First-principles data

With r²SCAN+rVV10, we obtain for a surface O atom (bonded to 2 Al, and to Si of the adsorbate; 0.2 Å above the adsorbate-free surface's top heavy atom) beside reacted SiMeCl3 (split into CH3Cl2Si (on Al and O) and Cl (on Al)) on bare, unpassivated (0001) surface of the α polymorph of Al2O3 (coverage 0.73 per nm²) (remark: other products may be lower) a shortest bond length O-Al of 1.88 Å, a longest bond length O-Al of 1.95 Å and a bond length O-Si (to the adsorbate) of 1.65 Å.